Compound; Space group; Case; Method; Result
Al2Cu; I4/mmm; external pressure of 9 GPa; EAM (force field); lowest optical phonon at the zone centre (negative if imaginary) 217.1 cm⁻¹
Zn3Al2Ge3N8; Pm; -; PBEsol; density of states within about 0.4 eV of the Fermi level 0.144 states/eV per atom
Sn4SiC3; P3m1; -; PBEsol; calculated band gap 0.00 eV
ZnGeSe3; -; atomically thin sheet; PBEsol+D3(BJ); density of states within about 0.2 eV of the Fermi level 0.317 states/eV per atom